r2SCAN meta-GGA run on F-for-O substitution in amorphous In-Zn oxide with 5 In to every 1 Zn, O site with bond lengths of 1.97, 2.01 Å (O–Zn) and 2.16, 2.18 Å (O–In) before defect formation, εF at the CBM, μ = ½E(F2) and ½E(O2) (remark: a learned potential made the glass; not checked against measurements; one site in one model; in a larger cell the conduction band may take its electrons) finished: energy required to form the defect in charge state -1 = 1.33 eV
r2SCAN+rVV10//rev-vdW-DF2 run on CH2CHCH adsorbed on Ru(0001) (remark: the same calculation in rev-vdW-DF2 missed its lab check) finished: ΔEf [CH4(g)/H2(g) reference] = 2.02 eV
r2SCAN meta-GGA run on amorphous indium gallium oxide (In:Ga = 2:1 in atomic ratio) with interstitial oxygen, at a site where it rests at charge 0 as a peroxide ion, with O bonded to Ga at 1.98 Å, In at 2.30 Å, In at 2.32 Å, and O bonded to Ga at 2.13 Å, In at 2.13 Å, Fermi level at the conduction band minimum, against ½O2 (remark: a learned potential made the glass; not checked against measurements, and a related check on crystals missed; a single hole may be bound too weakly; one site in one model) finished: energy required to form the defect in charge state -1 = 0.62 eV
optB88-vdW//rev-vdW-DF2 run on SiH3SiH adsorbed on Si-terminated MnP-type RhSi(011) (axes b < a < c) (remark: the same calculation in rev-vdW-DF2 missed its lab check; some starts fell apart, so it may be short-lived) finished: ΔEf [SiH4(g)/H2(g) reference] = -1.15 eV
r2SCAN meta-GGA run on F-for-O substitution in amorphous Ga-Zn oxide with 1 Ga to every 1 Zn, O site, originally CN = 3 with r(O–Ga) = 1.83, 1.88 Å and r(O–Zn) = 1.99 Å, EC − EF = 0, w.r.t. ½F2 and ½O2 (remark: a learned potential made the glass; not checked against measurements; one site in one model; includes a lasting rearrangement of the glass) finished: energy required to form the defect in charge state -1 = 0.22 eV
rev-vdW-DF2 run on SiH3(ads) on the mixed Ni–Si termination of NiSi(010) (unit cell edges b < a < c) (remark: this method missed its lab check; a pose with a barely broken bond is lower; some starts fell apart, so it may be short-lived) finished: ΔEf [SiH4(g)/H2(g) reference] = -0.88 eV
RPBE//rev-vdW-DF2 run on SiHF adsorbed on Si-terminated ZrSi2(021) (axes c < a < b) (remark: the same calculation in rev-vdW-DF2 missed its lab check) finished: ΔEf (vs. HF(g), SiH4(g), H2(g)) = -1.44 eV
HISS run on an interstitial O2 molecule in amorphous InGaZnO4, at a site beside a void where it rests at charge 0 as a triplet O2 molecule, with O bonded to no metal, and O bonded to no metal, Fermi level at the conduction band minimum, against O2 gas (remark: a learned potential made the glass; not checked against measurements, and a related check on crystals missed; without dispersion; one site in one model) finished: energy required to form the defect in charge state -1 = -0.41 eV, energy required to form the defect in charge state -2 = -1.00 eV
r2SCAN+rVV10//rev-vdW-DF2 run on CH3CNCH3_ads on copper (111) (remark: the same calculation in rev-vdW-DF2 missed its lab check) finished: ΔEf (vs. CH4(g), NH3(g), H2(g)) = 3.46 eV
HISS run on interstitial O2 in a-InGaZnO with In:Ga:Zn = 2:1:1, site adjoining a void, optimized at q = 0 to O2 of spin multiplicity 3, one O with a 2.43 Å bond to Zn, the other with no M–O bond, εF at the CBM, chemical potential from O2 gas (remark: a learned potential made the glass; not checked against measurements, and a related check on crystals missed; without dispersion; one site in one model) finished: energy required to form the defect in charge state 0 = 0.38 eV, energy required to form the defect in charge state -1 = -0.17 eV, energy required to form the defect in charge state -2 = -1.36 eV
r2SCAN+rVV10//rev-vdW-DF2 run on Mo((CH3)3CN)(N(CH3)2) adsorbed on Mo(321) (remark: the same calculation in rev-vdW-DF2 missed its lab check; a ligand is bound by another atom than usual) finished: ΔEf [Mo(s), CH4(g), NH3(g), H2(g) reference] = 1.90 eV
r2SCAN+rVV10//rev-vdW-DF2 run on Ta(CH3C(CH2)(CH3)N)(N(CH3)2)3 adsorbed on Si-terminated TaSi2(10-12) (remark: the same calculation in rev-vdW-DF2 missed its lab check) finished: ΔEf [Ta(s), CH4(g), NH3(g), H2(g) reference] = 6.29 eV
RPBE//rev-vdW-DF2 run on RhCl(CO) adsorbed on the Rh(111) surface precovered with 7.9 × 10^14 O atoms/cm², in-plane cell area 1.01 nm² (remark: the same calculation in rev-vdW-DF2 missed its lab check on clean surfaces; the layer rearranges into a higher form than its reference, and a lower one may exist; the search may have missed a lower arrangement of the layer) finished: ΔE_form, energy zero set by solid Rh and CH4, H2O, HCl and H2 gases = 3.09 eV, ΔΔE_ads vs. clean surface (positive = weaker binding) = 1.96 eV
optB88-vdW//rev-vdW-DF2 run on Ir(CO)3_ads on iridium (111) (remark: the same calculation in rev-vdW-DF2 missed its lab check) finished: ΔEf [Ir(s), CH4(g), H2O(g), H2(g) reference] = 3.45 eV
optB88-vdW//rev-vdW-DF2 run on CH3N adsorbate on the N/Ti-terminated TiN(100) facet (remark: the same calculation in rev-vdW-DF2 missed its lab check) finished: ΔEf (vs. CH4(g), NH3(g), H2(g)) = 1.13 eV
HSE06 hybrid DFT run on N on O's site in amorphous In-Ga-Zn oxide (In:Ga:Zn = 2:2:1), mean over sites, Fermi level at the conduction band minimum, against ½N2 and ½O2 (remark: a learned potential made the glass; not checked against measurements, and a related check on crystals missed; a single hole may be bound too weakly) finished: energy required to form the defect in charge state 0 = 4.70 eV